Simulation summary

- Cr3OsS4 (space group P-1): DFT-PBEsol density of states within about 0.4 eV of the Fermi level 0.508 states/eV per atom, shear modulus (Hill average) 90.06 GPa, Young's modulus (Hill average) 231.5 GPa, highest zone-centre vibration of the computed cell 515.5 cm⁻¹, Poisson's ratio (Hill average) 0.285, longitudinal speed of sound in a polycrystal 6.396 km/s
- Sc3Pt2Al (space group Immm): DFT-PBEsol volume 19 Å³ per atom
- InAlO3, (100) film, about 10 Å thick, orientation given in the ordered crystal's axes, with sulfur in place of the outermost oxygen: DFT-r2SCAN ionization potential 6.9 eV
- FePt3 (space group I4/mmm), (100) slab, 3.9 Å thick film: DFT (LDA) work function 5.5 eV
- Ba3RuN3 (space group P63/m): DFT-PBEsol formation energy -0.6 eV per atom
- Cd3HgTe4 (space group Pmm2), neutral Te vacancy defect (v_Te) (next to 2 Cd and 2 Hg), calculated in a cell of 32 atoms: DFT-HSE06 computed widest gap near the Fermi level 1.462 eV, computed gap between filled and empty levels 1.462 eV [experiment: Cd0.75Hg0.25Te (alloy, F-43m): optical gap 1.15 eV (film, electrodeposited as x = 0.72, annealed at 300 C with Hg loss, optical absorption)]
- HfZr2S6 (space group P-31m), sheet, 1-layer slab: PET-MAD-S 1.6+D3(BJ) (machine-learned potential) formation energy -1.8 eV per atom
- Hf5CN4 (space group I4/mmm), neutral Hf vacancy defect (v_Hf) (next to 1 C and 5 N), calculated in a cell of 50 atoms: DFT-HSE06 density of states within about 0.4 eV of the Fermi level 0.205 states/eV per atom
- TaVMoC2 (space group R3m): DFT-r2SCAN formation energy -0.5 eV per atom
- θ-Al2O3 (space group C2/m), P substituting for O (site 1 of 3), 1 in 36: DFT-PBEsol computed widest gap near the Fermi level 2.566 eV, computed gap between filled and empty levels 0.364 eV [experiment: undoped Al2O3 (θ, C2/m): band gap 7.4 eV]
- V3Mo5N8 (space group P-3m1), neutral Mo vacancy defect (Va_Mo) (site 2 of 3), vs. pure elements, 32 atoms/cell: GAM (remark: doubtful: it includes the strain energy of another functional's geometry) formation energy 0.1 eV
- Sc4S5Se (space group C2/m), (010) surface, 3.7 Å film: DFT-HSE06 mean distance to the nearest neighbour 2.382 Å, distance between the film's outermost nuclei 2.815 Å, shortest distance between two atoms 2.334 Å
- PdCu2Ag6 (space group Immm): DFT-PBEsol formation energy 0.0 eV per atom
- Ag3AuS2 (space group Ibam), (010) slab, 12.7 Å thick film: DFT-PBEsol electron affinity 4.0 eV
- RuIr3 (space group I4/mmm), Co substituting for Ru, 1 in 8: r2SCAN+rVV10 (remark: doubtful) substitution energy 0.2 eV
- BiSO3F (space group P21/m), (001) surface, 12.9 Å film: DFT-HSE06 ionization potential 7.2 eV